Computed values

crystal	symmetry	case	method	result
monoclinic PdCu2	C2/m, monoclinic	external pressure of 8 GPa	r2SCAN	lowest optical phonon frequency at Γ (imaginary shown as negative) 115.5 1/cm
tetragonal Ba2SrNAs	P4/mmm, tetragonal	-	HISS+SOC	calculated band gap 0.7 eV
trigonal NbVW	P-3m1, trigonal	+5.4% shear deformation between [0001] and [1-100]	PBEsol	lowest optical phonon frequency at Γ (imaginary shown as negative) 130.1 1/cm
orthorhombic SrPtO3	Cmcm, orthorhombic	-	LDA	cell volume per atom 12 A^3/atom